Ge1 O32 Ti1 W7 Y7 in P1 / r²SCAN+U / density 7.10 g/cm³ / energy above competing phases 97 meV/atom
As2 S1 Sc3 in Immm / r²SCAN+rVV10 / density 4.52 g/cm³ / energy above competing phases -5 meV/atom / cohesive energy 5.46 eV/atom / states at Fermi level 0.28 per eV per atom